DFT results

[r2SCAN molecular dynamics] freestanding 1LG, one impact of a neutral 25 eV Cl atom, normal impact, aim point at in-plane distances of 1.10 and 1.11 Å from two outermost-layer C atoms, sample at 0 K, depths referenced to the topmost host atom, negative outward (remark: one trajectory, not a mean): kinetic energy carried by the projectile 52.9 fs into the trajectory = 1.16 eV, kinetic energy carried by the projectile 73 fs into the trajectory = 2.30 eV, kinetic energy carried by the projectile 90 fs into the trajectory = 2.55 eV
[r2SCAN molecular dynamics] H/Si(100)-(2×1) (two H per dimer, one on each atom), one impact of a neutral 5 eV H atom, θ = 0°, impact point 0.1 Å from the uppermost Si atom, impact parameter 0.58 Å to an H at +1.4 Å and 0.10 Å to an Si at 0 Å relative to the top, T_s = 0 K, depth positive below the highest host atom, negative above (remark: the total energy wasn't well conserved; one trajectory, not a mean): kinetic energy carried by the projectile 0.3 fs into the trajectory = 5.01 eV, kinetic energy carried by the projectile 2.3 fs into the trajectory = 5.02 eV, kinetic energy carried by the projectile 4.4 fs into the trajectory = 5.04 eV, kinetic energy carried by the projectile 6.4 fs into the trajectory = 4.98 eV, kinetic energy carried by the projectile 8.7 fs into the trajectory = 3.56 eV, kinetic energy carried by the projectile 11.5 fs into the trajectory = 1.29 eV
[r2SCAN molecular dynamics] F-bearing amorphous Al2O3, rearranged, one impact of a neutral 5 eV H atom, incident at 90° to the surface plane, undeflected path 1.32 Å from F and 1.45 Å from Al, respectively 0.7 Å above and 0.5 Å below the highest host atom, depth positive below that atom, target temperature 0 K (remark: one trajectory, not a mean; a learned potential made the glass): kinetic energy carried by the projectile 13.6 fs into the trajectory = 2.52 eV, kinetic energy carried by the projectile 14.8 fs into the trajectory = 2.17 eV, kinetic energy carried by the projectile 19.1 fs into the trajectory = 3.66 eV, kinetic energy carried by the projectile 23.7 fs into the trajectory = 3.77 eV, kinetic energy carried by the projectile 32.5 fs into the trajectory = 3.48 eV, kinetic energy carried by the projectile 37.2 fs into the trajectory = 3.98 eV
[r2SCAN molecular dynamics] amorphous SiO2 slab bearing 1.4 free OH groups per square nanometer, one impact of a neutral 25 eV Cl atom, normal impact, in-plane distance from the aim point 0.34 Å for O (depth 0.6 Å) and 1.46 Å for Si (depth 1.2 Å), sample at 0 K, depths referenced to the topmost host atom, negative outward (remark: one trajectory, not a mean; a learned potential made the glass): kinetic energy carried by the projectile 37.7 fs into the trajectory = 3.39 eV, kinetic energy carried by the projectile 53.5 fs into the trajectory = 2.51 eV, kinetic energy carried by the projectile 95.8 fs into the trajectory = 0.93 eV, kinetic energy carried by the projectile 170 fs into the trajectory = 0.38 eV, kinetic energy carried by the projectile 207.2 fs into the trajectory = 0.60 eV, kinetic energy carried by the projectile 265.7 fs into the trajectory = 0.90 eV
[r2SCAN molecular dynamics] GaN(0001) at an Cl coverage of 3/4 relative to the outermost Ga atoms, one impact of a neutral 35 eV Ar atom, incident along the surface normal, on a trajectory passing 1.42 Å from the Cl atom 1.8 Å above the top and 0.16 Å from the Ga atom 0.1 Å below the top, substrate at 0 K, at the moment of maximum force on the projectile (remark: the total energy wasn't well conserved; one trajectory, not a mean): kinetic energy of the projectile = 10.80 eV